La8SSeTe4W2 [C2/m, #12] | PBEsol | lowest optical phonon at the zone centre (negative if imaginary) -119.8 cm⁻¹